DFT results

crystal; space group; case; functional; remark; result
orthorhombic AlInScY2N5; #44; -; SevenNet-l3i5 (machine-learned potential); -; highest zone-centre vibration of the computed cell 636.5 cm⁻¹
tetragonal Hf4PbSrBa2O12; #139; -; PBE; doubtful; hole mass (harmonic mean over directions) 1.390 m_e
CdCr2S4; I41/amd; Ga substituting for Cd, 1 in 4; LDA; doubtful: the moment doesn't fit the electron count, so bands are partly filled on this k-mesh; "net spin moment of the cell 24.22 μB; largest spin moment on one atom 3.272 μB"
tetragonal Rh2NdSi2; #139; (100)-oriented surface, 6.0 Å thin film; PBE; doubtful: it includes the strain energy of another functional's geometry; surface energy 1.87 J/m²
tetragonal Hg2Mg; #139; (110)-oriented surface, 5.5 Å thin film; PBEsol; -; density of states within about 0.2 eV of the Fermi level 0.397 states/eV per atom
Sn2SSe3; -; two-dimensional structure; PBEsol; doubtful; electron affinity 5.35 eV
tetragonal ZrHfSe4; #119; -; HSE06; -; "calculated widest gap near the Fermi level 0.464 eV; calculated gap between filled and empty levels 0.464 eV"
rhombohedral SiGe7; #146; -; PBE; -; volume 21.5 Å³ per atom
B20 nickel monosilicide; #198; point defect Vac(Si)⁰, 32-site supercell, μ_Si at the Si-rich limit; PBE; -; formation energy -0.49 eV
AlZr2N MAX phase; -; point defect Vac(Al)⁰, 32 atoms/cell; r2SCAN; -; density of states within about 0.4 eV of the Fermi level 0.454 states/eV per atom
Fe4MnPdPt2Ni8; Fmm2; -; PET-OMat-S (machine-learned potential); -; bulk modulus 148 GPa
trigonal NbNBr; #156; -; PBE; -; density of states within about 0.4 eV of the Fermi level 0.476 states/eV per atom